| Compound | Case | Method | Remark | Net Sc growth per cycle (400 °C) [atoms/nm²] |
|---|---|---|---|---|
| thermal ALD of ScSi on Sc/Si-terminated ScSi(010) (axes c < a < b) from Sc(Me-amd)3, then SiHCl3, then H2 | doses: 10 Pa for 2 s then 100 Pa for 10 s then 100 Pa for 10 s, with 5 s purges, Me-amd: N,N'-dimethylacetamidinate | a mean-field microkinetic model on optB88-vdW//rev-vdW-DF2 (worse than guessing on published processes) | this model missed its lab check; the model has no silicide that is richer in Si; the model has no sink for the precursor's carbon, so any that stays limits growth; some by-products' volatility is assumed; saturation is unsure, as dense layers rebuild the surface; no growth of ScSi, with solid ScN favoured; that may be false, as this functional puts deposition too far uphill; not yet steady | 0.019 |